Simulation summary

compound	space group	method	magnetic moment [μB/atom]
NbCo2Be	Fm-3m	DFT-r2SCAN	0.00